Computed values

[SevenNet-l3i5 (machine-learned potential)] Eu2Cl3F (#224) (remark: doubtful: the cell and its end members may not have kept one structure): energy of mixing from EuF2 and EuCl2 in the Fm-3m structure = 111.1 meV/atom
[PBEsol] Eu4Cl5F3 (#215) (remark: doubtful: the cell and its end members may not have kept one structure): energy of mixing from EuF2 and EuCl2 in the Fm-3m structure = 143.9 meV/atom